NbIrSi (Pnma) by DFT (PBE) → magnetic moment 0.00 μB/atom
Hg$_{3}$Ga$_{6}$S$_{11}$ (P1) by r2SCAN meta-GGA → magnetic moment 0.00 μB/atom
Rb$_{2}$MnV$_{2}$O$_{7}$ (C2/m) by r2SCAN+U (remark: the magnetic order is undecided) → magnetic moment 0.42 μB/atom
Mn$_{2}$O$_{5}$ (Cmmm) by r2SCAN+U (remark: the magnetic order is undecided) → magnetic moment 0.00 μB/atom
Ag$_{2}$AuGaF$_{6}$ (P2$_{1}$/c) by r2SCAN+rVV10 → magnetic moment 0.00 μB/atom
CuCoSCl (I2$_{1}$2$_{1}$2$_{1}$) by r2SCAN meta-GGA → magnetic moment 0.00 μB/atom
RbNbOF$_{4}$ (C2) by r2SCAN meta-GGA → magnetic moment 0.00 μB/atom
Cs2PdI3Cl (Amm2) by r2SCAN+rVV10 → magnetic moment 0.00 μB/atom
Ba$_{2}$CuO$_{2}$Br (R3m) by r2SCAN+rVV10 → magnetic moment 0.00 μB/atom
Zr$_{3}$Co (Cmcm) by DFT (PBE) → magnetic moment 0.00 μB/atom
ordered Sn$_{0.5}$Ge$_{0.5}$Te (R3m) by r2SCAN+rVV10 → magnetic moment 0.00 μB/atom
MgMoO$_{4}$ (magnesium molybdate) (I4$_{1}$/amd) by r2SCAN meta-GGA → magnetic moment 0.00 μB/atom